Formula	Symmetry	Theory	Remark	E_mix (ref. YTe₂ and YSe₂, both P4/nmm) [meV/atom]
Y₄Te₅Se₃	Fmm2, No. 42	DFT (PBEsol)	doubtful: the cell and its end members may not have kept one structure	32.64